| compound | case | functional | remark | E_TS − E_IS, with the reactants adsorbed separately as the initial state [eV] |
|---|---|---|---|---|
| reaction Pt(MeCp)(CH3)3* + H* → Pt(MeCp)(CH3)2* + CH4* on Si-terminated PtSi(011) (axes b < a < c) | - | r2SCAN+rVV10//rev-vdW-DF2 | the same calculation in rev-vdW-DF2 missed its lab check | 1.17 |
| reaction ScCl3* + H* → ScCl2* + HCl* on Al/Sc-terminated Al3Sc(111) precovered with 10.3 H per nm² | periodic surface cell of 1.16 square nanometres | RPBE//rev-vdW-DF2 | the barrier may be far too high, as the path may not begin at the reactant's lowest pose; the layer rearranges into a higher form than its reference, and a lower one may exist; the saddle is mainly another motion than the bond's breaking | 2.35 |
| reaction Si₂H₆* + I* → SiH₃SiH₂* + HI* on Si-terminated Mo₃Si(110) | - | optB88-vdW//rev-vdW-DF2 | the same calculation in rev-vdW-DF2 missed its lab check; an adsorbate has partly split | 1.45 |
| reaction AlH(CH₃)₂* + TiCl₄* → AlH(CH₃)₂Cl* + TiCl₃* on the Al-terminated Al₃Ti(110) surface | - | r2SCAN+rVV10//rev-vdW-DF2 | the same calculation in rev-vdW-DF2 missed its lab check; may include the slab's own magnetism; the program warned about an electronic state | 0.50 |